Computed values

Crystal & Symmetry & System & Method & Remark & Result \\
\hline
orthorhombic O8Ti3Zr & C222 & +3% (010) biaxial strain, out-of-plane dimension fixed & rigid-ion Morse (force field) & - & energy relative to the unstrained cell 31.21 meV/atom; mean in-plane stress, positive in tension 12.54 GPa \\
CsOs2O6 & Fd-3m & +1% uniaxial strain along [001] & SevenNet-0 (machine-learned potential) & - & energy relative to the unstrained cell 0.623 meV/atom; uniaxial stress, positive in tension 1.315 GPa \\
tetragonal GaNO4 & I-4 & - & PBE & doubtful & hole mass (harmonic mean over directions) 2.924 m_e \\
monoclinic Mo2TaW & P2/m & biaxially strained by -1% in the (001) plane & EAM (force field) & - & energy relative to the unstrained cell 4.558 meV/atom; mean in-plane stress, positive in tension -4.549 GPa \\
orthorhombic BaO6Pb2Sr & Cmmm & - & LDA & - & volume 15 Å³/atom \\
rhombohedral Pb2STe & R-3m & - & HSE06 & - & theoretical smallest direct gap 0.929 eV \\
HfNb3Se8 & Cmmm & - & LAK & doubtful: it includes the strain energy of another functional's geometry & formation energy -0.8 eV/atom \\
orthorhombic CuS2Zn & Pmc2_1 & uniaxially strained by -1.5% along [100] & PBE & - & volume 19 Å³/atom \\